{"formula": "GdOF", "sg": "P4/nmm", "xc": "r²SCAN", "distance to the next valence band of its spin [eV]": 0.10}